Simulation summary

| formula | symmetry | case | method | density of states N(E) averaged over approximately E_F ± 0.4 eV [states/eV per atom] | degree of spin polarisation around E_F [%] | total magnetic moment per cell [Bohr magnetons] | max. atomic spin moment m_s [Bohr magnetons] |
|---|---|---|---|---|---|---|---|
| Ba₂NiOsO₆ | Fm-3m | Rb at the Ba position, 1 in 8 | vdW-DF-cx | 0.606 | 18.07 | 13.11 | 1.527 |